Calculated properties

With hybrid DFT (HSE06), we obtain for the indium gallium aluminum arsenide InGaAlAs₃ in P3m1 a computed max. energy gap near E_F of 0.799 eV and a computed energy gap between occupied and unoccupied states of 0.799 eV.
With HSE06@PBE, we obtain for N substituting for O (site 2 of 3) in Al2O3 in R3m (under -2% of biaxial strain in the (0001) plane, 8.33% N) a computed max. energy gap near E_F of 2.838 eV, a computed energy gap between occupied and unoccupied states of 1.982 eV, a total spin magnetic moment of the cell of 1 Bohr magnetons and a maximum site-projected spin moment of 0.245 Bohr magnetons. In the lab, undoped Al2O3 (phase not stated) shows a band gap of 8.7 eV (approximate value).